First-principles data

[r²SCAN] Cl diffusion along the (11-22)[1-100] symmetric tilt grain boundary in hcp Ru (remark: this method missed its lab check): relative energy of substitutional Cl, referenced to the most stable Cl state there = 0.00 eV, energy of substitutional Cl paired with an Ru-site vacancy, relative to the lowest-energy Cl state there = 0.99 eV, ΔE_int for Cl (interstitial or interstitialcy, relative to the most stable Cl state there) = 1.58 eV
[r²SCAN] Cl diffusion along the Σ5 (001) twist grain boundary in bcc Mo (remark: this method missed its lab check): relative energy of substitutional Cl, referenced to the most stable Cl state there = 0.14 eV, energy of substitutional Cl paired with an Mo-site vacancy, relative to the lowest-energy Cl state there = 0.88 eV, ΔE_int for Cl (interstitial or interstitialcy, relative to the most stable Cl state there) = 0.00 eV
[r²SCAN] Cl diffusion along the Cu(111)/O-terminated α-quartz SiO2(0001) coincidence interface, periodic interface cell with 4:1 surface cells, 0° between the lattices, SiO2 strain 2.8% × 2.8% (remark: this method missed its lab check; an idealized interface): relative energy of substitutional Cl, referenced to the most stable Cl state there = 0.16 eV, energy of substitutional Cl paired with an Cu-site vacancy, relative to the lowest-energy Cl state there = 0.00 eV, ΔE_int for Cl (interstitial or interstitialcy, relative to the most stable Cl state there) = 0.39 eV